Simulation summary

1. CoSi2 in Fm-3m, antimony atoms randomly occupying silicon lattice sites, Si-site fraction 4%, overall site fraction 2.9/100: PBEsol typical Sb–Sb nearest-neighbor distance 4.21 Å, typical separation of Sb from its nearest Co neighbour 2.40 Å, typical separation of Sb from its nearest Si neighbour 2.74 Å, typical Co–Co nearest-neighbor distance 3.71 Å, typical separation of Co from its nearest Si neighbour 2.27 Å, typical Si–Si nearest-neighbor distance 2.63 Å
2. Al3Sc in Pm-3m, antimony atoms randomly occupying aluminum lattice sites, Al-site fraction 4%, overall site fraction 2.9/100: PBEsol typical Sb–Sb nearest-neighbor distance 5.24 Å, typical separation of Sb from its nearest Sc neighbour 2.88 Å, typical separation of Sb from its nearest Al neighbour 2.92 Å, typical Sc–Sc nearest-neighbor distance 4.08 Å, typical separation of Sc from its nearest Al neighbour 2.86 Å, typical Al–Al nearest-neighbor distance 2.84 Å